Computed values

When wurtzite-type AlN with beryllium substituted on 4.17% and zirconium on 4.17% of the cation sites (stress-free, one Al44Be2Zr2N48 SQS, homogeneous ferroelectric reversal along the path through the layered-hexagonal nonpolar reference) is calculated with DFT (r2SCAN) (remark: the same calculation in r2SCAN+rVV10 missed its lab check; real films switch at far lower fields), the intrinsic switching field from the maximum slope of the energy path, forward is 27.6 MV/cm and the ideal coercive field from the steepest point of the switching energy profile, backward is 28.0 MV/cm.
We ran DFT (PBEsol) on cation-codoped polar orthorhombic HfO2 containing Ca (3.12% of cation sites) and Ta (6.25% of cation sites) (unstressed, one Hf29Ta2CaO64 SQS, uniform polarization inversion, SA-type oxygen displacement across the cation planes, Pbcm structure on the path) (remark: the same calculation in r2SCAN+rVV10 missed its lab check; real films switch at far lower fields) and found that its intrinsic switching field from the maximum slope of the energy path, forward is 19.2 MV/cm and its ideal coercive field from the steepest point of the switching energy profile, backward is 20.0 MV/cm.